DFT results

Al/Rh(111) (single adatom, 3% biaxial compression) by transition-state theory on RPBE with PBEsol's prefactor (remark: not checked against measurements; only a scale, as the barrier is under 3 kT) -> k$_{hop}$ per path along the easiest direction (T = 400 °C) 2.9e+11 s⁻¹
single P adatom on the Pt(111) surface by transition-state theory on r2SCAN+rVV10 (remark: this method missed its lab check on barriers; the program warned about an electronic state) -> k$_{hop}$ per path along the easiest direction (T = 25 °C) 1700 s⁻¹, k$_{hop}$ per path along the easiest direction (T = 100 °C) 140000 s⁻¹, k$_{hop}$ per path along the easiest direction (T = 250 °C) 2.2e+07 s⁻¹, k$_{hop}$ per path along the easiest direction (T = 400 °C) 3.7e+08 s⁻¹
single Os atom adsorbed on monolayer WSe$_2$ by transition-state theory on PBEsol with r2SCAN+rVV10's prefactor (remark: the same calculation in r2SCAN+rVV10 missed its lab check on barriers; the adatom is metastable, as it's lower once it enters or rearranges the surface; assumes that the spin changes freely along the path) -> k$_{hop}$ per path along the easiest direction (T = 25 °C) 7.3e-15 s⁻¹, k$_{hop}$ per path along the easiest direction (T = 100 °C) 2.5e-09 s⁻¹, k$_{hop}$ per path along the easiest direction (T = 250 °C) 0.0049 s⁻¹, k$_{hop}$ per path along the easiest direction (T = 400 °C) 15 s⁻¹
single Co adatom on the Cu(111) surface alloy with 25 at.% Pb in the outermost layer by transition-state theory on r2SCAN+rVV10 (remark: not checked against measurements; the added element's arrangement is assumed) -> k$_{hop}$ per path along the easiest direction (T = 25 °C) 310 s⁻¹, k$_{hop}$ per path along the easiest direction (T = 100 °C) 31000 s⁻¹, k$_{hop}$ per path along the easiest direction (T = 250 °C) 6.1e+06 s⁻¹, k$_{hop}$ per path along the easiest direction (T = 400 °C) 1.1e+08 s⁻¹